compound; symmetry; case; method; remark; result
Ru(0001) surface with a 1/4 ML p(2×2) oxygen adlayer in hcp hollow sites; -; "C atom (in C2H5; bonded to 2 H and C, and to Ru of the surface) of reacted GaEt3 (split into C4H10Ga (on Ru) and C2H5 (on Ru)), surface coverage 0.99 nm⁻²"; PBEsol ΔSCF on r²SCAN+rVV10 geometries; "not checked against measurements; other products may be lower"; core-level C 1s binding-energy shift (relative to C bonded to 2 H, C and Ga in gaseous GaEt3, after adding the adsorbate-free surface's work function) -1.41 eV
free-standing hexagonal BN monolayer with one N atom replaced by SH; -; -; r²SCAN+rVV10; not checked against measurements; formation energy when neutral (from α-S, H2 gas and N2 gas) 3.35 eV
polar Pca2₁ phase of ZrO₂ with 6.25 cat.% Ga and F on 3.12% of anion sites; -; unstressed, disorder represented by a single Zr₃₀Ga₂O₆₂F₂ quasirandom cell; r2SCAN; not checked against measurements; direction-averaged optical permittivity 4.91
amorphous In-Ga-Zn oxide (In:Ga:Zn = 5:1:3); -; O atom (bonded to 4 In at 2.18 to 2.47 Å), defect-free, quenched sample 1; r²SCAN with semicore states; "such values missed their lab check; a learned potential made the glass"; NQCC C_Q for ¹⁷O 2.69 MHz
titanium disilicide; Cmcm; slip along [101̄] on the (010) plane, interplanar spacing 1.58 Å at the slip plane, lattice parameters a < c < b; RPBE on r²SCAN geometries; not checked against measurements; unstable SFE with both in-plane and out-of-plane relaxation 1527 mJ/m²
Σ5 (310)[001] symmetric tilt grain boundary in bcc Mo; -; tensile test perpendicular to the GB plane at 0 K with fixed in-plane lattice parameters, 26-site bicrystal 3.2 Å wide at its narrowest, GBs 13 Å apart, E_cut = 450 eV; r2SCAN; -; "mean lateral stress (at the highest normal stress, tension positive) 19.1 GPa; shear stress on the boundary plane (at the highest normal stress) 0.0 GPa"
the gas-phase dissociative ionization e⁻ + GaH2(NEt2) → GaH2 + NEt2⁺ (rearranged) + 2 e⁻; -; -; B2GP-PLYP-D3(BJ)//ωB97X-D3(BJ); not checked against measurements; Eth (thermochemical, 0 K) 8.55 eV
aqueous cleavage of the Si-N bond of SiH2(NH2)-NHSiH3 (a cluster model of hydrogen-rich nitride or polysilazane) by F⁻; -; 3 additional explicit water molecules, 1 M etchant, associative mechanism; ωB97M-V/C-PCM//B3LYP-D4; this method missed its lab check; "G(INT3, adduct) − G(separated reactants) at 25 °C 27.8 kJ/mol; Gibbs free energy of the fourth transition state (H transfer) relative to the separated reactants at 25 °C 53.1 kJ/mol; relative Gibbs energy of intermediate 4 (adduct, 25 °C, separated reactants taken as zero) 48.3 kJ/mol; ΔG of TS5 (Si–N cleavage) vs. separated reactants at 25 °C 47.2 kJ/mol; Gibbs energy ΔG of the post-reactive complex relative to the reactants at infinite separation (25 °C) -4.2 kJ/mol"